Computed values

With r2SCAN+rVV10, we obtain for a neutral In-on-Zn antisite defect (InZn) in cubic ZrCoZnIn (#216) (32-atom supercell) a density of states within about 0.4 eV of the Fermi level of 0.320 states/eV per atom.
Calculations on hexagonal Mg₂RuSn (#194) with HSE06 (remark: doubtful: the average over energy may be far from the value at the Fermi level itself, and can even change the other way) yield a density of states within about 0.4 eV of the Fermi level of 0.497 states/eV per atom.
Calculations on hexagonal Al₅Si (#189) with HSE06 yield a calculated band gap of 0.00 eV.
Calculations on a neutral P-on-Ag antisite in RbKAgP (Amm2) (32-atom cell, from the pure elements) with LDA (remark: doubtful: it includes the strain energy of another functional's geometry) yield a formation energy of 0.61 eV.
With PBEsol, we obtain for the neutral Y vacancy (VY) (site 2 of 3) in monoclinic Y₅S₆ (#12) (33-atom host supercell, S-rich regime) a formation energy of -1.96 eV.
With vdW-DF-cx, we obtain for Pd3CuZn (Cmcm) (remark: doubtful: it includes the strain energy of another functional's geometry) a formation energy of -0.31 eV/atom.
With mBEEF, we obtain for neutral H at an interstitial site (Hᵢ) in hexagonal Ti₃Cr₂Si₃ (#193) (vs. pure elements, 32 atoms/cell) (remark: doubtful: it includes the strain energy of another functional's geometry) a formation energy of -0.36 eV.
With r2SCAN, we obtain for the (010) face of orthorhombic RuSb (#62) (5.7 Å thin film) a work function of 4.58 eV.
With r2SCAN+D3(BJ), we obtain for a sheet of monoclinic NpSe₃ (#11) (1-layer slab) a cleavage energy of 0.35 J/m2.
With r2SCAN, we obtain for the (11-20) surface of Co3Ag2Cu2 (R3m) (6.5 Å film) a surface energy of 1.42 J/m2.
With LDA, we obtain for HfMn2O3 (P-62c) a net magnetic moment of 1.20 μB/atom.
With r2SCAN+rVV10, we obtain for a neutral Sc-on-Ag antisite defect (ScAg) (site 2 of 3) in monoclinic Sc₆IrAg₅ (#12) (36-atom supercell) a density of states within about 0.4 eV of the Fermi level of 0.831 states/eV per atom.
Calculations on a (010) film of CsRbTlBi (approximately 9 Å thick, indexed in the ordered unit cell, with K on the outermost Rb sites) with HSE06 yield a calculated band gap of 0.00 eV.
Calculations on a neutral Zr-on-Fe antisite in FeZrAs2 (P4/nmm) (32-atom cell, from the pure elements) with vdW-DF-cx (remark: doubtful: it includes the strain energy of another functional's geometry) yield a formation energy of 1.06 eV.
Calculations on the (11-20) face of rhombohedral LaYSeS (#160) (16.1 Å thin film) with rVV10 yield a work function of 2.94 eV.
Calculations on the neutral N vacancy (VN) (next to 4 Hf and 2 Sc) in rhombohedral Sc₃Hf₅N₈ (#166) (vs. pure elements, 32 atoms/cell) with PBEsol yield a formation energy of 3.78 eV.